Task: estimate the BEEF-vdW result for CClF3 (Cmc21).
Answer: formation energy -1.47 eV/atom

Task: estimate the DFT (PBEsol) result for CsUO3Br (P21/m) (+3% uniaxial strain parallel to [010]).
Answer: lowest optical phonon at the zone centre (negative if imaginary) 26.12 cm⁻¹, mean electronic relative permittivity 3.779 and long-wavelength refractive index (mean over directions) 1.944